Calculated properties

- fluorosilicate glass (SiOF) with 7% F (modelled as Si36F8O68), one H2 molecule, at one cell's lowest site, centred 3.13 Å from the nearest atom of the undisturbed glass, closest contact H to O 2.92 Å, at rest: r2SCAN+rVV10 (remark: the glass is a bond-switching model) Bader charge of the molecule 0.00 e, bond length in the molecule 0.747 Å, largest displacement of an atom of the glass 0.02 Å, strain energy of the glass 0.00 eV
- trigonally bonded (sp²) a-BN, one Xe atom, at rest in the lowest-energy site of one cell, centered 2.71 Å from the nearest atom of the pristine glass, shortest contact Xe–N 3.07 Å: r2SCAN+rVV10 (remark: the glass is a bond-switching model) Bader charge of Xe 0.04 e, largest displacement of an atom of the glass 0.37 Å, strain energy of the glass 0.28 eV
- gas-phase reaction Si(CH3)3(OCH3) + Si(OH)(OSiH3)3 → Si(OH)(CH3)3 + Si(OCH3)(OSiH3)3, second reactant: a molecular model of a lone silanol; surface modeled: silica: PW6B95-D3(BJ)//ωB97X-D3(BJ) (remark: not checked against measurements; part of the path wasn't followed, so the barrier may be higher) activation enthalpy at 298 K (from separated reactants, singlet path) 60.9 kJ/mol
- bare Ru(0001) slab, O atom (in O3Ru; bonded to Ru, and to 2 Ru of the surface) of the adsorbed product of the step RuO4 → RuO3* + O*, surface concentration Γ = 0.99 nm⁻²: r2SCAN ΔSCF on r2SCAN+rVV10 geometries (remark: not checked against measurements; the product may have lower forms) core-level O 1s binding-energy shift (relative to O bonded to Ru in gaseous RuO4, after adding the adsorbate-free surface's work function) -4.42 eV, initial-state part of the O 1s shift (relative to O bonded to Ru in gaseous RuO4, after adding the adsorbate-free surface's work function) -1.06 eV, final-state (screening) part of the O 1s shift (relative to O bonded to Ru in gaseous RuO4, after adding the adsorbate-free surface's work function) -3.36 eV